Calculated properties

compound  symmetry  case  functional  E_form [eV per atom]
TaNaOCl4  C2/m, monoclinic  2D sheet, 1-layer  rev-vdW-DF2  -1.90
CdRb2F2Cl2  I4/mmm, tetragonal  -  r2SCAN+D3(BJ)-ATM  -2.41